Computed values

the gas-phase protolysis BCl3 + CH3CH(CH3)OH → BCl2OCH(CH3)2 + HCl was studied in transition-state theory with Eckart tunneling on ωB97M-V//ωB97X-D3(BJ) (remark: this method missed its lab check on rates), where its log10 k at 100 °C (high-pressure limit, k in cm³ molecule⁻¹ s⁻¹) equals -16.9, its log10 k at 200 °C (high-pressure limit, k in cm³ molecule⁻¹ s⁻¹) equals -16.5, its log10 k at 300 °C (high-pressure limit, k in cm³ molecule⁻¹ s⁻¹) equals -16.2 and its log10 k at 400 °C (high-pressure limit, k in cm³ molecule⁻¹ s⁻¹) equals -15.9.
N_O–Ge_La in hexagonal lanthana (charge state +2, 4-fold coordinated O site, C1 symmetry) was studied in PBEsol at r2SCAN's lattice (remark: further local modes may be missing), where its N-O bond distance at the defect site equals 1.489 Å.